First-principles data

tetragonal RuNiCu₂ in P4/mmm by PBEsol (remark: without LO-TO splitting) → highest zone-center phonon frequency 265 cm-1
tetragonal PtNiGeSi in P4mm by PBE → density of states within about 0.2 eV of the Fermi level 0.287 states/eV per atom